DFT results

Compound & Symmetry & Case & Functional & Remark & Result & observed \\
\hline
Sn2TaNb3Ge4Sb2 & I4mm & - & DFT-PBEsol & - & density 9.119 g/cm³; mean distance to the nearest neighbour 2.734 Å; lattice constant a 5.208 Å; lattice constant c 16.53 Å; mean distance from the Sn site to its 17 nearest neighbours 3.335 Å & - \\
Ga3PAs2 & Imm2 & - & GFN1-xTB (tight binding) & - & shear modulus (Hill average) 30.81 GPa; Young's modulus (Hill average) 79.02 GPa; Poisson's ratio (Hill average) 0.282; Vickers hardness (empirical estimate) 4.652 GPa; longitudinal speed of sound in a polycrystal 4.699 km/s; transverse speed of sound in a polycrystal 2.587 km/s & - \\
MoSSe & - & sheet, in-plane strain: +1%, biaxial & GFN1-xTB (tight binding) & - & calculated band gap 1.12 eV & - \\
chalcopyrite CuGaS2 & I-42d & +1.2% biaxial strain in the (100) plane & DFT (r2SCAN) & - & calculated smallest direct gap 1.203 eV & unstrained CuGaS2 (chalcopyrite, I-42d): band gap = 2.5 eV (298 K, direct) \\
hexagonal Nb2CSb & No. 194 & fixed Nb2CAs cell & DFT (r2SCAN) & - & lowest optical phonon at the zone centre (negative if imaginary) 124.1 cm⁻¹ & - \\
monoclinic Li2MnF5 & No. 15 & +2% [010] uniaxial strain & DFT-PBEsol & not the ground state & largest spin moment on one atom 3.153 μB; energy relative to the unstrained cell 0.990 meV/atom; uniaxial stress, positive in tension 1.544 GPa & - \\
tetragonal NiFe & No. 99 & -0.5% (001) biaxial strain & DFT-PBEsol & - & density of states within about 0.2 eV of the Fermi level 0.754 states/eV per atom; spin polarisation near the Fermi level -48.45 %; largest spin moment on one atom 2.679 μB & unstrained Fe0.5Ni0.5 (alloy, Fm-3m): ordered moment = 2.54 μB (single crystal, for Fe, 300 K, disordered, neutron scattering) \\
trigonal Mg5ZnO6 & No. 157 & - & rigid-ion Morse (force field) & - & volume 12.0 Å³ per atom & - \\